Simulation summary

Calculations on hexagonal HfTiSbAs (P6_3mc) with r²SCAN yield a 5d-projected electron count per Hf site in the occupied bands of 3.2, an E_F-referenced center of mass of the occupied Hf 5d partial DOS of -3.03 eV, a 3d-projected electron count per Ti site in the occupied bands of 3.0, an E_F-referenced center of mass of the occupied Ti 3d partial DOS of -2.18 eV, a 5s-projected electron count per Sb site in the occupied bands of 1.5 and an E_F-referenced center of mass of the occupied Sb 5s partial DOS of -9.94 eV. Calculations on hexagonal Lu-Ni-Al compound LuNiAl (P-62m) with r²SCAN yield a 3p-projected electron count per Al site in the occupied bands of 2.3 and an E_F-referenced center of mass of the occupied Al 3p partial DOS of -2.92 eV. With r2SCAN+rVV10, we obtain for monoclinic AuCrTe4 (gold chromium telluride) (P2/m) a 5p-projected electron count per Te site in the occupied bands of 4.3 and an E_F-referenced center of mass of the occupied Te 5p partial DOS of -3.29 eV. Calculations on tetragonal Fe-Au compound Fe4Au (I4/m) with r²SCAN yield a 3d-projected electron count per Fe site in the occupied bands of 6.7, an E_F-referenced center of mass of the occupied Fe 3d partial DOS of -2.76 eV, a 5d-projected electron count per Au site in the occupied bands of 9.6 and an E_F-referenced center of mass of the occupied Au 5d partial DOS of -5.57 eV. Calculations on tetragonal Ta-V-Sn compound TaV2Sn (P4/mmm) with r²SCAN yield a 5d-projected electron count per Ta site in the occupied bands of 4.1, an E_F-referenced center of mass of the occupied Ta 5d partial DOS of -2.30 eV, a 3d-projected electron count per V site in the occupied bands of 3.9, an E_F-referenced center of mass of the occupied V 3d partial DOS of -1.87 eV, a 5s-projected electron count per Sn site in the occupied bands of 1.4 and an E_F-referenced center of mass of the occupied Sn 5s partial DOS of -8.41 eV. With r²SCAN, we obtain for TiPd12Sn3 (P4/mmm) a 5p-projected electron count per Sn site in the occupied bands of 2.4 and an E_F-referenced center of mass of the occupied Sn 5p partial DOS of -4.42 eV. Calculations on monoclinic KFeZrSe3 (potassium iron zirconium selenide) (P2_1/m) with r2SCAN+rVV10 yield a 3p-projected electron count per K site in the occupied bands of 6.0, a VBM-referenced center of mass of the occupied K 3p partial DOS of -14.48 eV, a 3d-projected electron count per Fe site in the occupied bands of 6.6, a VBM-referenced center of mass of the occupied Fe 3d partial DOS of -2.59 eV, a 4d-projected electron count per Zr site in the occupied bands of 2.8 and a 4p-projected electron count per Se site in the occupied bands of 4.8. Calculations on orthorhombic Zr2TiN (zirconium titanium nitride) (Immm) with r²SCAN yield a 4d-projected electron count per Zr site in the occupied bands of 2.9, an E_F-referenced center of mass of the occupied Zr 4d partial DOS of -1.74 eV, a 3d-projected electron count per Ti site in the occupied bands of 2.6, an E_F-referenced center of mass of the occupied Ti 3d partial DOS of -1.74 eV, a 2p-projected electron count per N site in the occupied bands of 4.1 and an E_F-referenced center of mass of the occupied N 2p partial DOS of -5.19 eV. With r²SCAN, we obtain for BaScO(AsO4) (C2/c) a 5p-projected electron count per Ba site in the occupied bands of 5.9, a VBM-referenced center of mass of the occupied Ba 5p partial DOS of -10.49 eV, a 3d-projected electron count per Sc site in the occupied bands of 1.2, a VBM-referenced center of mass of the occupied Sc 3d partial DOS of -2.25 eV, a 4s-projected electron count per As site in the occupied bands of 0.5 and a VBM-referenced center of mass of the occupied As 4s partial DOS of -8.69 eV. With r²SCAN, we obtain for Th4CmO10 (I4/mmm) a 6d-projected electron count per Th site in the occupied bands of 1.3, a VBM-referenced center of mass of the occupied Th 6d partial DOS of -2.80 eV, a 5f-projected electron count per Th site in the occupied bands of 0.6, a VBM-referenced center of mass of the occupied Th 5f partial DOS of -1.48 eV, a Cm 6d PDOS per atom integrated over occupied states of 1.2 and an occupied Cm 6d band center relative to the VBM of -2.81 eV. Calculations on rhombohedral Sc3RhO6 (scandium rhodium oxide) (R-3) with r²SCAN yield a 3d-projected electron count per Sc site in the occupied bands of 1.2, a VBM-referenced center of mass of the occupied Sc 3d partial DOS of -4.01 eV, a 4d-projected electron count per Rh site in the occupied bands of 7.3, a VBM-referenced center of mass of the occupied Rh 4d partial DOS of -2.16 eV, a 2p-projected electron count per O site in the occupied bands of 5.0 and a VBM-referenced center of mass of the occupied O 2p partial DOS of -3.69 eV. With r²SCAN, we obtain for cubic Ca-Mg-Rh compound CaMgRh4 (F-43m) a 4d-projected electron count per Rh site in the occupied bands of 8.4 and an E_F-referenced center of mass of the occupied Rh 4d partial DOS of -2.33 eV. With r²SCAN, we obtain for hexagonal SrGaPO (P6_3mc) a 2p-projected electron count per O site in the occupied bands of 5.2 and a VBM-referenced center of mass of the occupied O 2p partial DOS of -2.79 eV. Calculations on tetragonal LaSnOSe2 (P4/nmm) with r2SCAN+rVV10 yield a 5d-projected electron count per La site in the occupied bands of 1.3, an E_F-referenced center of mass of the occupied La 5d partial DOS of -2.88 eV, a 4f-projected electron count per La site in the occupied bands of 0.2, an E_F-referenced center of mass of the occupied La 4f partial DOS of -2.01 eV, a 5s-projected electron count per Sn site in the occupied bands of 1.6 and an E_F-referenced center of mass of the occupied Sn 5s partial DOS of -6.67 eV. Calculations on Na3ThPu2Se6 (C2/m) with r2SCAN+rVV10 yield a 4p-projected electron count per Se site in the occupied bands of 4.7 and an E_F-referenced center of mass of the occupied Se 4p partial DOS of -3.73 eV. With r2SCAN+rVV10, we obtain for monoclinic RbTmCl4 (rubidium thulium chloride) (C2/c) a 4p-projected electron count per Rb site in the occupied bands of 6.0, a VBM-referenced center of mass of the occupied Rb 4p partial DOS of -8.44 eV, a 5d-projected electron count per Tm site in the occupied bands of 1.7, a 3p-projected electron count per Cl site in the occupied bands of 5.5 and a VBM-referenced center of mass of the occupied Cl 3p partial DOS of -1.40 eV. With r²SCAN, we obtain for tetragonal BaIr2Zn2B (barium iridium zinc boride) (P4/mmm) a 2p-projected electron count per B site in the occupied bands of 2.7 and an E_F-referenced center of mass of the occupied B 2p partial DOS of -4.47 eV. Calculations on Tl5UTe4 (C2/m) with r2SCAN+rVV10 yield a 5s-projected electron count per Te site in the occupied bands of 1.7, an E_F-referenced center of mass of the occupied Te 5s partial DOS of -11.21 eV, a 5p-projected electron count per Te site in the occupied bands of 4.3 and an E_F-referenced center of mass of the occupied Te 5p partial DOS of -2.56 eV. Calculations on LaNiIn3 (I4mm) with r²SCAN yield a 5d-projected electron count per La site in the occupied bands of 2.1, an E_F-referenced center of mass of the occupied La 5d partial DOS of -1.91 eV, a 4f-projected electron count per La site in the occupied bands of 0.1, an E_F-referenced center of mass of the occupied La 4f partial DOS of -1.27 eV, a 3d-projected electron count per Ni site in the occupied bands of 8.9 and an E_F-referenced center of mass of the occupied Ni 3d partial DOS of -1.51 eV. Calculations on BaPt2In3 (C2/m) with r²SCAN yield a 5p-projected electron count per In site in the occupied bands of 2.2 and an E_F-referenced center of mass of the occupied In 5p partial DOS of -3.19 eV. With r2SCAN+rVV10, we obtain for triclinic C4H10K2O12P4Zn2 (P-1) a 3p-projected electron count per K site in the occupied bands of 6.0, a VBM-referenced center of mass of the occupied K 3p partial DOS of -10.88 eV, a 3d-projected electron count per Zn site in the occupied bands of 9.9, a VBM-referenced center of mass of the occupied Zn 3d partial DOS of -3.73 eV, a 1s-projected electron count per H site in the occupied bands of 0.6 and a VBM-referenced center of mass of the occupied H 1s partial DOS of -4.91 eV. With r²SCAN, we obtain for La2FeRh3As4 (P-4m2) a 5d-projected electron count per La site in the occupied bands of 2.2, an E_F-referenced center of mass of the occupied La 5d partial DOS of -2.82 eV, a 4f-projected electron count per La site in the occupied bands of 0.2, an E_F-referenced center of mass of the occupied La 4f partial DOS of -1.88 eV, a 3d-projected electron count per Fe site in the occupied bands of 6.7 and an E_F-referenced center of mass of the occupied Fe 3d partial DOS of -2.87 eV. Calculations on chalcopyrite BeSiAs2 with r²SCAN yield a 3p-projected electron count per Si site in the occupied bands of 2.4, a 4s-projected electron count per As site in the occupied bands of 1.4, a VBM-referenced center of mass of the occupied As 4s partial DOS of -11.24 eV, a 4p-projected electron count per As site in the occupied bands of 3.6 and a VBM-referenced center of mass of the occupied As 4p partial DOS of -3.28 eV. With r²SCAN, we obtain for hexagonal Ca-La-Pt-Sn compound CaLaPt4Sn2 (P-6m2) a 5d-projected electron count per La site in the occupied bands of 2.1, an E_F-referenced center of mass of the occupied La 5d partial DOS of -2.85 eV, a 4f-projected electron count per La site in the occupied bands of 0.2, an E_F-referenced center of mass of the occupied La 4f partial DOS of -2.33 eV, a 5d-projected electron count per Pt site in the occupied bands of 9.1 and an E_F-referenced center of mass of the occupied Pt 5d partial DOS of -3.18 eV.